Calculated properties

AgBiSCl2 [Cmcm] by r2SCAN => VRH shear modulus G 17.09 GPa, Young's modulus (Voigt–Reuss–Hill average) 45.27 GPa, Voigt-Reuss-Hill Poisson ratio ν$_{VRH}$ 0.325, aggregate compressional wave velocity V$_{P}$ 3.385 km/s, isotropic aggregate V$_{S}$ 1.725 km/s
Mg$_{2}$SnHg$_{3}$Se$_{3}$Te$_{3}$ [Cm, monoclinic] by PBEsol => VRH shear modulus G 10.53 GPa, Young's modulus (Voigt–Reuss–Hill average) 28.56 GPa, Voigt-Reuss-Hill Poisson ratio ν$_{VRH}$ 0.356, aggregate compressional wave velocity V$_{P}$ 2.765 km/s, isotropic aggregate V$_{S}$ 1.309 km/s